Calculated properties

formula; symmetry; functional; contrast of the reticle's dense line/space pattern [%]; reticle-induced offset in best focus between two pitches [nm]
Zr3Nb2Si3O; P63/mcm; Meep, on r²SCAN; 95.9; 5.2